First-principles data

compound  space group  case  functional  remark  result
A15 W<sub>3</sub>Si  -  neutral vacancy on the Si sublattice (VSi), calculated in a cell of 32 atoms  DFT-r2SCAN  -  density of states within about 0.4 eV of the Fermi level 0.399 states/eV per atom
BaSnSO<sub>2</sub>  P4/mmm  -  DFT-r2SCAN  doubtful: the cell and its end members may not have kept one structure  energy of mixing from BaSnO3 and BaSnS3 in the Pm-3m structure 203.5 meV/atom